Calculated properties

TiNbAlC (space group P-3m1, trigonal), under uniaxial strain of -4.5% in the [0001] direction; r2SCAN; mean transverse strain: 1.208 %
MoGeSi (space group Cmcm, orthorhombic), (010) biaxial strain, ε = -1%; PBE; density of states within about 0.2 eV of the Fermi level: 0.148 states/eV per atom; energy relative to the unstrained cell: 4.005 meV/atom; mean in-plane stress, positive in tension: -4.324 GPa
ordered In0.4Ga0.6P (space group R3m, rhombohedral), (0001) biaxial strain, ε = -0.75%; PBEsol; mean electron mass: 0.09 electron masses
WS2, sheet, +1% biaxial strain in its plane; PET-MAD-S 1.6 (machine-learned potential) (remark: without LO-TO splitting); top optical phonon: 411 cm⁻¹